First-principles data

formula & space group & case & method & ⟨δ⟩ relative to Ru metal [mm/s] \\
\hline
intermetallic Sc4Ru3Ag & P4/mmm, No. 123 & Mössbauer hyperfine parameters of 99Ru & DFT-r2SCAN & -0.09 \\
intermetallic V3FeRu2 & Cmmm, No. 65 & Mössbauer hyperfine parameters of 99Ru & DFT-r2SCAN & 0.16 \\
intermetallic Ni2Ru3Ir6 & P-1, No. 2 & Mössbauer hyperfine parameters of 99Ru & DFT-r2SCAN & -0.11 \\
barium aluminum ruthenium oxide (Ba20Al5Ru7O44) & Pm, No. 6 & Mössbauer hyperfine parameters of 99Ru & DFT-r2SCAN & -0.04 \\
intermetallic HfZr4Ru5 & P4/mmm, No. 123 & Mössbauer hyperfine parameters of 99Ru & DFT-r2SCAN & -0.06 \\
Ru2Te3Se & Pm, No. 6 & Mössbauer hyperfine parameters of 99Ru & r2SCAN+rVV10 & -0.51 \\
Y6NiRu5 & Immm & 99Ru Mössbauer spectrum & DFT-r2SCAN & -0.17 \\